Simulation summary

Within r2SCAN ΔSCF on r2SCAN+rVV10 geometries, a Hf atom (bonded to 4 O, and to 2 O of the surface) of intact adsorbed Hf(OtBu)4 on hydroxylated monoclinic HfO2(-111), with 2.3 terminal OH and 2.3 bridging OH per nm² (coverage 0.57 per nm²) (remark: not checked against measurements; less sure for a transition metal in a compound) is found to have a core-level Hf 4f7/2 binding-energy shift (relative to Hf bonded to 4 O in gaseous Hf(OtBu)4) of 0.29 eV, an initial-state part of the Hf 4f7/2 shift (relative to Hf bonded to 4 O in gaseous Hf(OtBu)4) of 1.31 eV and a final-state (screening) part of the Hf 4f7/2 shift (relative to Hf bonded to 4 O in gaseous Hf(OtBu)4) of -1.02 eV.